Within HSE06, Sc(Hf)-Ta(Hf) in monoclinic HfO2 (P2_1/c) (charge +1, spin 1/2, about C1 symmetry, nucleus: Ta with 7 O at 1.94 to 2.23 Å, part of the defect, 5.35 Å from the atom with the most spin) (remark: transition-metal guests' couplings missed their lab check; the PAW potential made test molecules' isotropic parts too large; the isotropic part lacks core polarization; in a test radical the isotropic part was over 25% off the all-electron value) is found to have an isotropic ¹⁸¹Ta hyperfine coupling a of -0.16 MHz.